Calculated properties

methylated amorphous SiO2 with 2.8 × 10¹⁴ Si-CH3/cm² and 1.4 × 10¹⁴ OH/cm² (SiOCH model), reaction O-H* + Ru(EtCp)(dmpd) → O-Ru(EtCp)* + Hdmpd (Ru(EtCp)(dmpd) = (2,4-dimethylpentadienyl)(ethylcyclopentadienyl)ruthenium) at a full inhibitor layer of butylphosphonic acid (bound by BuPO3H2 + OH* → PC4H10O3* + H2O; 0.7 per nm²), in-plane cell area 1.45 nm² | r2SCAN+rVV10 (remark: one patch of a glass that a learned potential made; the slab may have a lower form) | q_Bader of the reacting O atom at the transition state: -1.42 e | q_Bader of the reacting H atom at the transition state: 0.46 e | q_Bader of the reacting Ru atom at the transition state: 0.81 e | q_Bader of the reacting C atom at the transition state: -0.17 e